Calculated properties

Compound; Space group; System; Method; Remark; Result
cubic silver(I) oxide; Pn-3m; -; DFT (PBEsol); doubtful; "second-order elastic constant C11 87.70 GPa; second-order elastic constant C12 87.52 GPa; second-order elastic constant C44 -3.47 GPa"
trigonal magnesium mercury zinc sulfide (MgHgZn₂S₄); P3m1; P3m1 atomic arrangement with 40% mixed pairs; DFT (r2SCAN); -; mean atomic volume 21.8 Å³ per atom
orthorhombic GaB₃N₃As; Pmm2; -; PET-MAD-S 1.6 (machine-learned potential); doubtful: it includes the strain energy of another functional's geometry; E_form -0.24 eV atom⁻¹
In2PAs; P-4m2; -1.5% biaxial strain in the (001) plane; DFT (PBE); -; "a 4.227 Å; unit cell dimension c 6.168 Å; density 5.055 g/cm³; mean NN distance 2.601 Å; minimum distance from In to its nearest neighbors 2.586 Å; longest In bond length in the first coordination shell 2.648 Å"
trigonal yttrium gallium nitride (YGaN₂); P3m1; -; GW (G0W0 from LDA); -; calculated band gap 1.80 eV
W4S7Te; Cm; -; GFN1-xTB (tight binding); -; reciprocal of the direction-averaged inverse hole effective mass 0.666 m0
monoclinic NbTe2; C2/m; +0.8% biaxial strain in the (001) plane; optB86b-vdW; -; near-Fermi-level density of states (DOS, window half-width ≈ 0.2 eV) 0.427 states/eV per atom
tetragonal Co-Ni-Al compound CoNi₄Al₅; P4/mmm; -1% [100] uniaxial strain; PET-MAD-S 1.6 (machine-learned potential); -; mean atomic volume 11.6 Å³ per atom